First-principles data

We ran r²SCAN+U on RbV(HPO₃)₂ (space group Cmc2₁, no. 36) (at 300 K) and found that its phonon thermal conductivity in the a direction inside one 100 nm grain is 2.5 W m⁻¹ K⁻¹, its κL along b in a single 100 nm grain is 2.5 W m⁻¹ K⁻¹ and its lattice thermal conductivity κL of an individual 100 nm crystallite along the c axis is 0.94 W m⁻¹ K⁻¹.
We ran r²SCAN+rVV10 on CaLa₂Se₄ (space group P2/m, no. 10) (at 600 K) and found that its phonon thermal conductivity in the a direction inside one 100 nm grain is 1.2 W m⁻¹ K⁻¹, its κL along b in a single 100 nm grain is 1.6 W m⁻¹ K⁻¹ and its lattice thermal conductivity κL of an individual 100 nm crystallite along the c axis is 0.92 W m⁻¹ K⁻¹.